Computed values

When MgFeGe (P4/nmm) is calculated with r²SCAN+rVV10 (remark: the magnetic order is undecided), the net magnetic moment μ is 0.83 μB/atom. When Ti2NbPd (Fm-3m) is calculated with r2SCAN, the majority-minus-minority spin polarisation of the current is 3 %, the smallest principal plasma frequency is 4.41 eV, the maximum directional plasma frequency ωp,max is 4.41 eV, the ρλ figure of merit is 9.7 10⁻¹⁶ Ω m², the minimum ρλ over the transport axes is 9.7 10⁻¹⁶ Ω m² and the resistivity scaling figure of merit ρ0 × λ (worst axis) is 9.7 10⁻¹⁶ Ω m². We ran r²SCAN+U+rVV10 on Mn3(SeO3)4 (P-1) (remark: the magnetic order is undecided) and found that its net magnetic moment μ is 0.68 μB/atom. When YSc4Zr (Amm2) is calculated with PBEsol, the B0 is 59 GPa. We ran r2SCAN on CuSn2 (Fm-3m) and found that its net magnetic moment μ is 0.00 μB/atom. We ran Boltzmann transport at a constant relaxation time (r²SCAN's bands fitted to HSE06's, with spin-orbit coupling) on LaRhSe3 (Pnma) (temperature: 600, bands: hse06, doping: 19) and found that its Seebeck coefficient at 600 K and a hole concentration of 10¹⁹ cm⁻³ in the constant relaxation time approximation is 313 uV/K, its transport effective mass at a hole density of 10¹⁹ cm⁻³ and 600 K is 0.58 m₀, its p-type complexity factor Nv*K* at 600 K and p = 10¹⁹ cm⁻³ is 1.0, its p-type PF_max (600 K, τ = 10 fs) is 10.0 μW/(cm K²), its best-axis power factor S²σ at optimal hole doping at 600 K for a relaxation time of 10 fs is 19.0 μW/(cm K²) and its peak σS² along the most favourable axis relative to σS² along the least favourable axis at equal p-type doping (600 K) is 5.1. When Mo2As3 (C2/m) is calculated with r2SCAN, the formation enthalpy is -0.30 eV/atom. When EuRu2CP (Cmcm) is calculated with r2SCAN, the rigidity modulus is 81 GPa and the Young's modulus of elasticity is 210 GPa.